First-principles data

Ge₂N₂O [Amm2, no. 38]
functional: r2SCAN
heat of formation: -0.61 eV atom⁻¹

gallium monophosphide [Pnnm, no. 58]
functional: r2SCAN
heat of formation: -0.48 eV atom⁻¹
experiment: GaP (cubic, F-43m): formation enthalpy -102 kJ/mol

WSb2O6 [Cmce], no spin
functional: r2SCAN
heat of formation: -1.79 eV atom⁻¹

H₆ScZr [Pm-3, no. 200]
functional: r2SCAN
heat of formation: -0.47 eV atom⁻¹

lead hafnium oxide [I4/m, no. 87]
functional: r2SCAN
heat of formation: -2.69 eV atom⁻¹

FeMn₃Pt₆ [Cm, no. 8]
functional: r2SCAN
heat of formation: -0.54 eV atom⁻¹

InPS₂Zn₂ [P3m1, no. 156]
functional: r2SCAN+rVV10
heat of formation: -0.70 eV atom⁻¹

Mo₂S₂Se₄Si [P-3m1, no. 164]
functional: HSE06+D3
heat of formation: -0.74 eV atom⁻¹